Q: What does r²SCAN give for C2 Hf3 N2 Nb1 (R-3m, no. 166)?
A: The elastic shear modulus is 191 GPa, the Young's modulus E is 464 GPa, the Poisson ratio is 0.22, the density ρ is 12 g/cm³, the hydrostatic bulk modulus is 272 GPa and the universal elastic anisotropy index is 0.12.

Q: What does r²SCAN give for Co1 Pt1 W2 (I4/mmm, no. 139)?
A: The orbital-resolved DOS at E_F for W 5d (eV⁻¹ per W atom) is 0.63, the orbital-resolved DOS at E_F for Co 3d (eV⁻¹ per Co atom) is 0.48 and the orbital-resolved DOS at E_F for Pt 5d (eV⁻¹ per Pt atom) is 0.32.

Q: What does r2SCAN+rVV10 give for C7H6Cl2OS (P2_12_12_1, no. 19)?
A: The E_f is -0.14 eV/atom.

Task: estimate the r²SCAN result for La3Mg2Ga (Cmmm).
Answer: Bader partial charge averaged over La sites 0.86 e, Bader partial charge averaged over Mg sites -0.47 e and Bader partial charge averaged over Ga sites -1.62 e

Task: estimate the r2SCAN+U result for As2 Fe1 O8 Sr1 (C2/m, no. 12).
Answer: As–O nearest-neighbor distance 1.65 Å, Fe–O nearest-neighbor distance 1.82 Å and Sr–O nearest-neighbor distance 2.54 Å

Q: What does r2SCAN+rVV10 give for Te3 Tm1 (Cmcm, no. 63)?
A: The interband part of Im ε(ω) at a photon energy of 3 eV is 7.2 and the interband part of Im ε(ω) at a photon energy of 5 eV is 12.

Task: estimate the r²SCAN result for Pd1 Ti4 V1 (C2/m, no. 12).
Answer: mean atomic volume 16.1 A^3/atom

Task: estimate the r2SCAN+U+rVV10 shifted to the HSE06 gap result for Co1 H2 O2 (C2/m, no. 12).
Answer: static refractive index n(0) 1.74, ε_∞ 3.02, index of refraction n for 589 nm light 1.76, birefringence in the long-wavelength limit 0.026, Δn at 589 nm 0.022 and Abbe number (ν_d) 44

Task: estimate the r²SCAN result for Ir5 Ti4 Zn1 (P4/mmm, no. 123).
Answer: bulk resistivity times mean free path along the axis where the product is largest 41.2 ×10⁻¹⁶ Ω m²

Task: estimate the r²SCAN result for antimony-121 Mössbauer spectra of Sb2 Si1 Zr5 (I4/mcm, no. 140).
Answer: δ(Sb) relative to InSb 2.21 mm/s, signed quadrupole coupling constant (QCC) of Sb 5.30 mm/s, principal EFG component V_zz at the Sb site 12.1 ×10²¹ V/m² and η of the EFG at Sb 0.98

Q: What does r2SCAN+U give for Ca2 Cr1 O6 Sc1 (P2_1/c, no. 14)?
A: The Bader partial charge averaged over Ca sites is 1.60 e, the Bader partial charge averaged over Sc sites is 2.06 e, the Bader partial charge averaged over Cr sites is 2.23 e and the Bader partial charge averaged over O sites is -1.25 e.

Q: What does r²SCAN give for SrPdPtP (Imm2)?
A: The mean Sr Bader volume is 17.6 Å^3, the mean Pd Bader volume is 23.1 Å^3, the mean Pt Bader volume is 26.6 Å^3 and the mean P Bader volume is 16.8 Å^3.

Task: estimate the r2SCAN+rVV10 result for At1 Cl2 Y1 (C2/m, no. 12).
Answer: conduction-band effective mass 0.95 m₀

Task: estimate the r²SCAN result for Pd7 Y3 (C2/m, no. 12).
Answer: C11 167 GPa, C12 102 GPa, C13 80.5 GPa, C22 169 GPa, C23 101 GPa and C33 200 GPa

Q: What does r2SCAN+rVV10 shifted to the HSE06 gap give for I6 Li1 Na2 Np1 (R3, no. 146)?
A: The direct optical absorption onset E_onset at 1 μm⁻¹ is 4.47 eV, the theoretical energy difference ΔE (absorption onset minus band gap) is 1.00 eV, the direct optical absorption onset E_onset at 10 μm⁻¹ is 4.59 eV, the direct contribution to the absorption coefficient at 589 nm is 0.00 per μm and the ideal PCE at 0.5 μm absorber thickness (direct transitions only) is 0.4 %.

Q: What does r2SCAN+rVV10 give for I1 O1 Pa1 Te1 (R3m, no. 160)?
A: The mean atomic volume is 26.1 A^3/atom.

Task: estimate the r2SCAN+rVV10 result for CsBiCdCl6 (P312).
Answer: mean energy of the filled cadmium 4d states measured from the valence band edge -6.62 eV, 3p-projected electron count per Cl site in the occupied bands 5.6 and mean energy of the filled chlorine 3p states measured from the valence band edge -1.49 eV

Task: estimate the r2SCAN+U result for Br6 Ce1 Cs2 In1 (Pmmn, no. 59).
Answer: theoretical smallest direct gap 2.09 eV

Task: estimate the r²SCAN result for Ag1 S4 V2 (C2/m, no. 12).
Answer: C44 45.4 GPa, C55 26.7 GPa, C66 6.0 GPa, C15 -0.6 GPa, C25 0.3 GPa and C35 -19.2 GPa

Q: What does r2SCAN shifted to the HSE06 gap give for C1 N4 Th2 (I4/mmm, no. 139)?
A: The refractive index perpendicular to the c axis at 589 nm is 2.35 and the refractive index n in the crystallographic c direction at λ = 589 nm is 2.62.

Task: estimate the HSE06 result for Se3 Tb2 (Pnma, no. 62) (remark: 4f levels left out).
Answer: theoretical smallest direct gap 0.96 eV

Q: What does r2SCAN+rVV10 give for In1 Rb1 Se4 Y2 (P-6m2, no. 187)?
A: The hole effective mass in the ab plane is 1.6 m₀ and the c-axis hole effective mass is 0.35 m₀.

Task: estimate the r2SCAN+rVV10 result for Au3 Cl2 I1 Rb6 (C2/m, no. 12).
Answer: mean atomic volume 39.9 A^3/atom

Q: What does r2SCAN+rVV10 give for KFeSe2 (C2/c)?
A: The hydrostatic pressure coefficient of the energy gap is -43.0 meV/GPa, the theoretical V(dE_g/dV) is 0.89 eV, the theoretical direct-gap volume deformation potential a_V is 0.78 eV, the d(log moment)/d(log volume) is 0.22 and the hydrostatic bulk modulus is 20.8 GPa.